Simulation summary

Co2CuAl4 (No. 166) by optPBE-vdW => ΔEf -0.42 eV/atom
Na2Zn3Cd5P2As4 (No. 42) by SevenNet-0 (machine-learned potential) => ΔEf -0.16 eV/atom
Sb3Se3O (No. 176) by OFR2 (remark: doubtful: it includes the strain energy of another functional's geometry) => ΔEf -0.40 eV/atom
CaRuC (No. 129) by HSE (remark: doubtful: it includes the strain energy of another functional's geometry) => ΔEf 0.04 eV/atom
In5Ga3Sb8 (C2/m) by r2SCAN+rVV10 (remark: doubtful: it includes the strain energy of another functional's geometry) => ΔEf 0.00 eV/atom
Sn3S2Se2Te2 (No. 164), P3m1 order with 17% unlike pairs by rev-vdW-DF2 => ΔEf -0.27 eV/atom
nickeline (nickel arsenide) by PET-OMat-S (machine-learned potential) => ΔEf -0.28 eV/atom; vs expt.: formation enthalpy -72 kJ/mol (hexagonal, 298 K)
VZrPt2S8 (No. 156) by r2SCAN+D3(BJ) => ΔEf -0.95 eV/atom
SrCaInN (No. 63) by SevenNet-l3i5 (machine-learned potential) => ΔEf -0.65 eV/atom
Mn3Co4Ga (No. 123) by RPA@PBEsol (remark: doubtful: it includes the strain energy of another functional's geometry) => ΔEf -0.10 eV/atom
Bi2Pb2O7 (No. 227) by GGA-PBEsol => ΔEf -1.09 eV/atom
Sc6IrCo5 (No. 65) by GGA-PBEsol => ΔEf -0.47 eV/atom
Y4V3GaO12 (No. 2) by GGA-PBEsol => ΔEf -3.00 eV/atom
Ta8Si (I4/mmm) by r2SCAN+SOC => ΔEf -0.10 eV/atom
Zn5HgSe3Te3 (No. 156) by HSE (remark: doubtful: it includes the strain energy of another functional's geometry) => ΔEf -0.62 eV/atom
MgGa2SnN4 (No. 25) by RPA@r2SCAN => ΔEf -0.32 eV/atom
TiAu4 (Pnma) by rMS-RPBEl (remark: doubtful: it includes the strain energy of another functional's geometry) => ΔEf -0.37 eV/atom
Ca2Y2O4IBr (No. 99) by GGA-PBEsol => ΔEf -2.96 eV/atom
PbGe2SeTe2 (No. 139) by vdW-DF-cx (remark: doubtful: it includes the strain energy of another functional's geometry) => ΔEf -0.22 eV/atom
Cu2ZnSnS3Se (No. 9) by HSE (remark: doubtful: it includes the strain energy of another functional's geometry) => ΔEf -0.45 eV/atom
Pt3NiTe8 (R-3m) by OFR2 (remark: doubtful: it includes the strain energy of another functional's geometry) => ΔEf -0.35 eV/atom
Cs2GeI4 (No. 139) by r²SCAN => ΔEf -1.31 eV/atom
Cu6InSn (No. 187) by HSE => ΔEf -0.06 eV/atom
Ga2Al4P3Sb3 (No. 115) by LAK (remark: doubtful: it includes the strain energy of another functional's geometry) => ΔEf -0.38 eV/atom